DFT results

DFT-r2SCAN run on PtAl2 [Fm-3m], I trapped at a vacancy of Pt, I next to 8 Al finished: shortest I-Al distance = 2.96 Å, distance of I from the nearest ideal Pt site (a vacated one) = 0.00 Å